DFT results

compound & system & method & remark & result \\
\hline
As-site-doped InAs (F-43m) with 2.8×10²⁰ P atoms per cm³ (1.56% of that sublattice) & periodic impurities in the neutral charge state, lattice vectors from r2SCAN+rVV10 before doping & DFT (r2SCAN) & not checked against measurements & direction-averaged linear strain of the lattice at zero stress -0.052 %; doping-induced linear strain coefficient β (ε = βN) -1.88 Å^3; calculated energy gap change attributable purely to doping-induced lattice strain 0.009 eV \\
hexagonal MoTe₂ (2H, P63/mmc) with 6.25% Se occupancy of the Te site (1.6×10²¹ Se atoms/cm³) & neutral impurities arranged periodically in the bulk layered host, at the pure host's r2SCAN+rVV10 lattice constants & r2SCAN+rVV10 & not checked against measurements & direction-averaged linear strain of the lattice at zero stress -0.364 %; lattice strain parallel to c on releasing the cell constraint -0.195 %; eigenstrain perpendicular to the c axis -0.449 %; doping-induced linear strain coefficient β (ε = βN) -2.25 Å^3; calculated energy gap change attributable purely to doping-induced lattice strain 0.002 eV \\
Si3Ge (P-4m2) with Zn on 6.25% of the Ge sites (7.5×10²⁰ cm⁻³) & ordered alloy, periodic array of neutral dopants, at the undoped r2SCAN lattice & DFT (r2SCAN) & not checked against measurements & direction-averaged linear strain of the lattice at zero stress -0.020 %; lattice strain parallel to c on releasing the cell constraint 0.278 %; eigenstrain perpendicular to the c axis -0.168 %; doping-induced linear strain coefficient β (ε = βN) -0.26 Å^3; calculated energy gap change attributable purely to doping-induced lattice strain -0.024 eV \\
2H-MoTe2 (P63/mmc) with Ge on 2.08% of the Te sites (5.4×10²⁰ cm⁻³) & bulk layered crystal, periodic array of neutral dopants, at the undoped r2SCAN+rVV10 lattice & r2SCAN+rVV10 & not checked against measurements & direction-averaged linear strain of the lattice at zero stress 0.007 %; lattice strain parallel to c on releasing the cell constraint -0.202 %; eigenstrain perpendicular to the c axis 0.112 %; doping-induced linear strain coefficient β (ε = βN) 0.13 Å^3; calculated energy gap change attributable purely to doping-induced lattice strain -0.014 eV \\
Zn₂SnO₄ (P₄₁₂₂):Ge_Sn 12.5%, 1.5×10²¹ cm⁻³ & periodic dopants in charge state q = 0, undoped lattice parameters from r2SCAN & DFT (r2SCAN) & not checked against measurements & direction-averaged linear strain of the lattice at zero stress -0.431 %; lattice strain parallel to c on releasing the cell constraint -0.457 %; eigenstrain perpendicular to the c axis -0.418 %; doping-induced linear strain coefficient β (ε = βN) -2.79 Å^3; calculated energy gap change attributable purely to doping-induced lattice strain 0.054 eV \\